Crystal  Space group  Case  Theory  Remark  Result
orthorhombic KCNS  -  (010) surface plane, slab thickness = 16.4 Å  PET-OMat-S (machine-learned potential)  -  surface energy per unit area 0.14 J/m2
rock-salt NbC  Fm$\bar{3}$m, No. 225  Fe substitutional on Nb (Fe$_{Nb}$), substitution level 1/27  PBEsol  -  density of states within about 0.4 eV of the Fermi energy 0.386 states/eV per atom; electron spin polarization in an energy window around E$_{F}$ -3.66 %
Ti$_{2}$WCo$_{3}$Ge$_{3}$ (titanium tungsten cobalt germanide)  Amm2, No. 38  (010) surface plane, slab thickness = 5.2 Å  HSEsol  -  total magnetic moment per atom 0.78 μ_B/atom
orthorhombic YFeO3  Pnma  -  HSE06  doubtful: the run may have ended in a false, metastable or unconverged electronic or spin state  maximum site-projected spin moment 2.708 μB
Mn$_{2}$CoAl intermetallic  P4mm, No. 99  Fe substitutional on Co (Fe$_{Co}$), substitution level 1/8  r²SCAN  -  substitution energy E$_{sub}$ 0.75 eV
Zr6ZnSb2  P-62m  -  PBEsol  without LO-TO splitting  highest optical phonon frequency at Γ 253 1/cm
CoPdNi$_{2}$ intermetallic  I$\bar{4}$m2, No. 119  -  HSE06  -  computed band gap 0.00 eV
double perovskite MgLa$_{2}$PtO$_{6}$  -  -  EV93  -  computed band gap 2.41 eV
Eu$_{2}$SO$_{6}$  C2/c, No. 15  neutral H interstitial (H$_{i}$), 36 atoms per supercell  PBEsol  -  maximum host-atom displacement 0.221 angstrom
Y2ZrAs3  I4/mmm  (110) surface, 11.3 Å film  r²SCAN  -  vacuum work function 3.50 eV
Pb$_{4}$SnSe$_{4}$Te  Cm, No. 8  (010) surface plane, slab thickness = 8.7 Å  r²SCAN  -  ionization potential 4.62 eV
Ba2CaPt7B2  C2/m  -  HSE06  -  density of states within about 0.4 eV of the Fermi energy 0.176 states/eV per atom
HfZrPd$_{2}$Cu$_{2}$Al$_{2}$  P$\bar{4}$m2, No. 115  Ga substitutional on Al (Ga$_{Al}$) (site 1 of 2), substitution level 1/8  PBEsol  -  density of states within about 0.4 eV of the Fermi energy 0.410 states/eV per atom
BaSrCa$_{2}$Cu intermetallic  P2/m, No. 10  K substitutional on Ba (K$_{Ba}$), substitution level 1/6  PBEsol  -  unit-cell parameter a 5.800 angstrom; length of lattice vector b 5.787 angstrom; unit-cell edge length c 5.975 angstrom; ⟨d$_{NN}$⟩ (dopant site, 12-fold coordination) 4.146 angstrom; per-atom volume change ΔV/V$_{0}$ 0.174 %
In3GaAl4Sb8  Pm  -  HSE06  -  mean atomic volume 31.3 Å^3/atom
Nb$_{3}$W$_{2}$Mo$_{2}$ intermetallic  R$\bar{3}$m, No. 166  (10$\bar{1}$1) surface plane, slab thickness = 11.5 Å  r²SCAN  -  vacuum work function 4.08 eV